When CdI2-type Te2Ti is calculated with Eliashberg theory (on r²SCAN's linear response, with PBEsol's spin-orbit correction), the γ (r2SCAN, with SOC correction if any) is 3.70 mJ/(mol K²), the anisotropic Eliashberg Tc (r2SCAN, with any spin-orbit correction) is 0.0 K, the electron-phonon interaction constant λ is 0.30, the superconducting critical temperature Tc from the isotropic Eliashberg equations is 0.0 K, the product λ⟨ω²⟩ of EPC constant and mean square phonon frequency in r2SCAN, with any SOC correction is 77 meV² and the ω_log (r2SCAN, with any SOC correction) is 13.6 meV.
We ran Boltzmann equation in r²SCAN on double perovskite Eu2HoO6Ta and found that its r2SCAN BTE coherent share of κ_lat at 300 K is 10.44 % and its average frequency-normalised phonon broadening at 300 K at the r2SCAN level is 2.9 %.